Computed values

Task: estimate the DFT-r2SCAN result for the (110) surface plane of Zn4NiZr5 (space group P4/mmm, no. 123) (film thickness 9.2 Å).
Answer: average DOS within approximately ±0.2 eV of the Fermi level 0.951 states/eV per atom

Q: What does vdW-DF-cx give for a neutral missing Ag atom in SnAg2Au (space group P4/mmm, no. 123) (vs. pure elements, 32 atoms/cell) (remark: doubtful: it includes the strain energy of another functional's geometry)?
A: The ΔE_f is 0.68 eV.

Task: estimate the PET-OMAD-S (machine-learned potential) result for AlInNSb (space group P3m1, no. 156).
Answer: mean atomic volume 21.4 Å3/atom

Task: estimate the DFT-r2SCAN result for a neutral Nb vacancy in TaNb3C4 (space group Pm-3m) (32-atom cell).
Answer: average displacement of first-nearest-neighbor atoms away from the defect site 0.021 Å and maximum displacement of a host atom from its unrelaxed position 0.073 Å